- amorphous InGaZnO4 (cooled at 270 K/ps), O atom (bonded to 2 In, 1 Ga and 1 Zn; 2.87 Å from the defect) at an O vacancy holding two H (charge 0; as two H on metals; the missing O was bonded to 2 In and 2 Zn; nearest metals Zn at 1.8 Å, Zn at 2.0 Å, In at 2.2 Å, Ga at 3.4 Å and Ga at 3.5 Å): HSE06 on r2SCAN geometries (remark: such values missed their lab check; a learned potential made the glass; includes a lasting rearrangement of the glass) ¹⁷O QCC (C_Q) 2.07 MHz